DFT results

We ran HSE06+rVV10 on r²SCAN+rVV10 geometries on Zr/1H-WS2 free-standing monolayer with one S2 double vacancy, both S atoms of a column removed (one Zr atom) (remark: not checked against measurements) and found that its permeation barrier across the sheet, referenced to the landing site is 4.74 eV.